{"formula": "C4CrNb3", "sg": "Pm-3m", "case": "under biaxial strain of -1% in the (001) plane", "xc": "LDA (VWN)", "average DOS within approximately ±0.2 eV of the Fermi level [states/eV per atom]": 0.437, "spin polarization P close to the Fermi level [%]": 15.11, "maximum local spin moment [μ_B]": 1.791}
{"formula": "AuZn2Al6", "sg": "P-62m", "xc": "OFR2", "average DOS within approximately ±0.2 eV of the Fermi level [states/eV per atom]": 0.265}
{"formula": "BiGaMg", "sg": "F-43m", "xc": "PBEsol", "V/N [Å³ per atom]": 26.2}
{"formula": "S6Sn2Zr", "sg": "C2/m", "xc": "LDA", "ΔHf [eV/atom]": -0.87}
{"formula": "AlGa3N3P", "sg": "Pm", "case": "+0.8% [100] uniaxial strain", "xc": "PBEsol", "strain energy [meV per atom]": 0.714, "stress along the uniaxial loading direction (positive for tension) [GPa]": 2.195}
{"formula": "InSbSe2", "sg": "P4/mmm", "xc": "r2SCAN", "remark": "doubtful", "ΔHf [eV/atom]": -0.27}
{"formula": "AlInTe2", "sg": "Cm", "xc": "rVV10", "bulk elastic modulus [GPa]": 21}
{"formula": "Mg2HgZnTe4", "sg": "I-42m", "xc": "MACE-MPA-0 (machine-learned potential)", "ΔHf [eV/atom]": -0.61}
{"formula": "CuZn2Zr3", "sg": "P4/mmm", "xc": "PBEsol", "elastic stiffness coefficient c33 [GPa]": 138.7, "elastic stiffness coefficient c44 [GPa]": 52.69, "isotropic Poisson ratio (VRH)": 0.380, "longitudinal wave velocity of the polycrystalline aggregate [km/s]": 4.693, "polycrystalline shear wave velocity [km/s]": 2.067, "Debye characteristic temperature from elastic data [K]": 267.6}
{"formula": "LaPt2Zn3", "sg": "P6/mmm", "xc": "HSE06", "V/N [Å³ per atom]": 18.4}
{"formula": "Au5Fe", "sg": "Cmmm", "xc": "r2SCAN", "V/N [Å³ per atom]": 16.9}
{"formula": "Cu2Ga2SeTe3", "sg": "C2", "case": "under biaxial strain of -1.2% in the (001) plane", "xc": "PBEsol", "strain energy [meV per atom]": 2.162, "average in-plane stress (tensile positive) [GPa]": -1.149}